Simulation summary

formula	symmetry	functional	formation energy from the elements [eV/atom]
tetragonal ScHf2Co3	No. 123	r2SCAN	-0.4
rhombohedral Ti(SO4)2 (titanium(IV) sulfate)	No. 146	r2SCAN	-1.9
monoclinic Ag3AlSe3	No. 14	r2SCAN+rVV10	-0.4
CaSc5In6	Immm	r2SCAN	-0.5